DFT results

crystal & symmetry & system & functional & remark & result \\
\hline
MnBO$_{3}$ & C2/c, No. 15 & gap: G0W0, wavelength: 365, period: 100, width: 30, height: 150 & Meep, on r2SCAN+U with the gap of VASP's G₀W₀@r2SCAN & - & wire-grid extinction ratio (ER) at λ = 365 nm 5.8 dB; wire-grid polarizer transmittance at 365 nm 73 % \\
Pd$_{4}$In$_{3}$ & R$\bar{3}$, No. 148 & - & Meep, on r2SCAN & - & wire-grid extinction ratio (ER) at λ = 365 nm 20.0 dB; wire-grid polarizer transmittance at 365 nm 64 % \\
Zr$_{3}$SiO & Cmcm, No. 63 & - & Meep, on r2SCAN & - & wire-grid extinction ratio (ER) at λ = 365 nm 27.7 dB; wire-grid polarizer transmittance at 365 nm 65 % \\
La$_{2}$Zn$_{6}$Ge$_{3}$ & P$\bar{6}$2m, No. 189 & - & Meep, on r2SCAN & - & wire-grid extinction ratio (ER) at λ = 365 nm 34.7 dB; wire-grid polarizer transmittance at 365 nm 68 % \\
ScNbGe & P4/nmm, No. 129 & gap: HSE06, wavelength: 365, period: 100, width: 30, height: 150 & Meep, on PBEsol & - & wire-grid extinction ratio (ER) at λ = 365 nm 28.5 dB; wire-grid polarizer transmittance at 365 nm 67 % \\
Bi$_{5}$O$_{7}$(NO$_{3}$) & P2$_{1}$/c, No. 14 & - & Meep, on r2SCAN with the gap of HSE06 & - & wire-grid extinction ratio (ER) at λ = 365 nm 0.1 dB; wire-grid polarizer transmittance at 365 nm 96 % \\
Hf3Co2In3 & P-62m & - & Meep, on r2SCAN & - & wire-grid extinction ratio (ER) at λ = 365 nm 32.8 dB; wire-grid polarizer transmittance at 365 nm 65 % \\
MnAl$_{2}$Si & P4$_{2}$/mnm, No. 136 & - & Meep, on r2SCAN with the gap of HSE06 & - & wire-grid extinction ratio (ER) at λ = 365 nm 41.6 dB; wire-grid polarizer transmittance at 365 nm 61 % \\
Ca$_{3}$Ni$_{4}$Ga$_{4}$ & I$\bar{4}$3m, No. 217 & - & Meep, on r2SCAN & - & wire-grid extinction ratio (ER) at λ = 365 nm 20.5 dB; wire-grid polarizer transmittance at 365 nm 64 % \\
Er$_{3}$TlS & Pnma, No. 62 & - & Meep, on r2SCAN & - & wire-grid extinction ratio (ER) at λ = 365 nm 17.2 dB; wire-grid polarizer transmittance at 365 nm 65 % \\
Tl$_{3}$O$_{4}$ & Fd$\bar{3}$m, No. 227 & gap: HSE06, wavelength: 365, period: 100, width: 30, height: 150 & Meep, on PBEsol & - & wire-grid extinction ratio (ER) at λ = 365 nm 6.2 dB; wire-grid polarizer transmittance at 365 nm 81 % \\
IrMoO6 & P21/c & - & Meep, on r2SCAN & - & wire-grid extinction ratio (ER) at λ = 365 nm 9.5 dB; wire-grid polarizer transmittance at 365 nm 66 % \\
inverse trirutile Cr2WO6 & P42/mnm & gap: G0W0, wavelength: 365, period: 100, width: 30, height: 150 & Meep, on r2SCAN+U with the gap of VASP's G₀W₀@r2SCAN & - & wire-grid extinction ratio (ER) at λ = 365 nm 11.5 dB; wire-grid polarizer transmittance at 365 nm 78 % \\
Sr2CaReO6 & P21/c & - & Meep, on r2SCAN & - & wire-grid extinction ratio (ER) at λ = 365 nm 6.3 dB; wire-grid polarizer transmittance at 365 nm 85 % \\
Mn$_{2}$Pt$_{5}$Ga & Cmmm, No. 65 & - & Meep, on r2SCAN & - & wire-grid extinction ratio (ER) at λ = 365 nm 29.5 dB; wire-grid polarizer transmittance at 365 nm 67 % \\
Hf$_{6}$Fe$_{16}$Si$_{7}$ & Fm$\bar{3}$m, No. 225 & - & Meep, on r2SCAN & - & wire-grid extinction ratio (ER) at λ = 365 nm 28.5 dB; wire-grid polarizer transmittance at 365 nm 66 % \\
Na$_{2}$Mg$_{5}$Ga$_{3}$ & I4/mmm, No. 139 & - & Meep, on r2SCAN & - & wire-grid extinction ratio (ER) at λ = 365 nm 25.0 dB; wire-grid polarizer transmittance at 365 nm 78 % \\
Hf$_{3}$AlC$_{2}$ MAX phase & P6$_{3}$/mmc, No. 194 & gap: HSE06, wavelength: 365, period: 100, width: 30, height: 150 & an index that was given by hand & with an index that was given by hand & wire-grid extinction ratio (ER) at λ = 365 nm 25.9 dB; wire-grid polarizer transmittance at 365 nm 65 %; film RI at 365 nm 2.57; film k at 365 nm 2.14 \\
MnTa4S8 & P63/mmc & - & Meep, on r2SCAN+rVV10 & - & wire-grid extinction ratio (ER) at λ = 365 nm 19.1 dB; wire-grid polarizer transmittance at 365 nm 71 % \\
HgPd$_{2}$Te$_{3}$ & P$\bar{3}$m1, No. 164 & - & Meep, on r2SCAN+rVV10 & - & wire-grid extinction ratio (ER) at λ = 365 nm 16.6 dB; wire-grid polarizer transmittance at 365 nm 61 % \\
Ca$_{2}$Co$_{4}$Ge$_{3}$P & P4mm, No. 99 & gap: HSE06, wavelength: 365, period: 100, width: 30, height: 150 & Meep, on PBEsol & - & wire-grid extinction ratio (ER) at λ = 365 nm 25.1 dB; wire-grid polarizer transmittance at 365 nm 65 % \\
CoNiPt$_{2}$ & P4/mmm, No. 123 & - & Meep, on r2SCAN & - & wire-grid extinction ratio (ER) at λ = 365 nm 26.7 dB; wire-grid polarizer transmittance at 365 nm 69 % \\
Pr$_{2}$NiSn$_{6}$ & Cmmm, No. 65 & - & Meep, on r2SCAN & - & wire-grid extinction ratio (ER) at λ = 365 nm 32.5 dB; wire-grid polarizer transmittance at 365 nm 66 % \\
Ba$_{3}$CrS$_{5}$ & P6$_{3}$/mcm, No. 193 & - & Meep, on r2SCAN & - & wire-grid extinction ratio (ER) at λ = 365 nm 10.8 dB; wire-grid polarizer transmittance at 365 nm 78 % \\